{"formula": "rhombohedral ZnPd4Ti2Mg", "sg": "R-3m, rhombohedral", "case": "neutral Pd vacancy (14-fold site), 32-atom cell", "xc": "r²SCAN", "density of states within about 0.4 eV of the Fermi energy [states/eV per atom]": 0.761}